Pm-3m LaPd3(100) on a F-43m AlP(110) substrate / r2SCAN+rVV10 / shortest distance across 2.29 Å / interface dipole -0.15 eV